Calculated properties

* Ir(acac)(CO)2 adsorbed on Si-terminated IrSi(011) (axes b < a < c) precovered with 6.4 Cl per nm², 1.57 nm² cell, acac: acetylacetonate: rev-vdW-DF2 (remark: this method missed its lab check on clean surfaces; the surface itself rearranges; the layer rearranges into a higher form than its reference, and a lower one may exist) ΔE_ads (negative for stable adsorption) -1.24 eV, adsorption energy difference from the bare surface (positive if weaker) 1.52 eV
* gas-phase dissociative electron attachment e⁻ + FeCp(SiH3)(CO) → FeCp(CO) + SiH3⁻: r2SCAN-D4//ωB97X-D3(BJ) (remark: not checked against measurements) E_th (thermochemical, 0 K) 0.84 eV